| Crystal | Case | Method | Workfunction [eV] |
|---|---|---|---|
| copper | (001) slab, ≈11-Å-thick layer | PW91 | 4.55 |